Calculated properties

| Crystal | Symmetry | System | Functional | Remark | Result |
|---|---|---|---|---|---|
| Cu3Si | Pm-3m | on the lattice of Cu3Ge | HSE06 | without LO-TO splitting | maximum zone-center phonon frequency (no LO-TO splitting) 227 cm⁻¹ |
| trigonal RbScMnCl6 | P312, #149 | - | HSE06 | - | ρ_calc 2.388 g cm⁻³; avg. NN distance r_NN 2.597 Å; unit-cell edge length a 6.596 Å; c lattice constant 7.347 Å; mean distance d_avg of the 6 nearest atoms from the Rb site 3.335 Å |